Calculated properties

The reaction La* + F* + NH3(g) → La(NH2)* + HF(g) at a top La atom (originally bonded to 9 F) on LaF3(0001) (1.33 nm² cell) was studied in RPBE//r2SCAN+rVV10 (remark: not checked against measurements), where its reaction energy of the ligand uptake step equals 1.62 eV.
heavily B-doped In2O3 (Ia-3) with 3.12% substitution on the In sublattice (9.5×10²⁰ cm⁻³) (periodically repeated neutral dopants, site with 6 O neighbors and point symmetry 1, r2SCAN lattice constants of the pristine host, no SOC) was studied in TASK on r2SCAN geometries (remark: not checked against measurements; another form is close in energy, and other methods may prefer it), where its free carriers per dopant in the host bands equals 0.00.
Within r2SCAN+rVV10 on rev-vdW-DF2 geometries, an ordered monolayer of the phosphonic acid C8H19O3P (R-PO(OH)2 → RPO3H* + ½ H2, R = octyl) on bare ZrN(100) surface (remark: not checked against measurements; a small difference, which magnifies errors) is found to have a reaction energy per additional molecule as coverage goes from 3.18 to 3.82 nm⁻² (negative if favourable) of -4.7 eV and a reaction energy per additional molecule as coverage goes from 3.82 to 4.77 nm⁻² (negative if favourable) of -4.8 eV.
The Hf_Si defect in Ni2Si (Pnma, No. 62) was studied in optB86b-vdW on r2SCAN geometries (remark: not checked against measurements), where its solution energy of Hf relative to bulk Hf and bulk Si equals 0.87 eV.